[PBEsol] AlAuCs2H6 [Cm]: average of the 4 shortest interatomic distances from the Al site = 1.644 Å
[PET-OMAD-S (machine-learned potential)] TlY2RbS4 [P-6m2]: wavenumber of the lowest-lying optical phonon at the Brillouin zone centre (negative if imaginary) = 41.23 1/cm